Calculated properties

Compound; Symmetry; Case; Theory; Electronic density of states near the Fermi level (within about 0.2 eV) [states/eV per atom]; Energy relative to the unstrained structure [meV per atom]; Mean biaxial stress (tension positive) [GPa]
NbSiAs; #129; under biaxial strain of +1% in the (001) plane; PBE; 0.259; 3.394; 3.146